DFT results

| Formula | Space group | Theory | Density [g/cm³] | Decomposition energy ΔEd (compound minus competing phases) [meV per atom] | E_coh per atom [eV/atom] | Total density of states (TDOS) at EF [per eV per atom] |
|---|---|---|---|---|---|---|
| cubic AcMgNi4 | F-43m, No. 216 | r²SCAN | 8.67 | 69 | 4.09 | 0.67 |
| tetragonal BeTe2Tl2 | P-4m2, No. 115 | r²SCAN+rVV10 | 7.72 | 119 | 2.98 | 0.09 |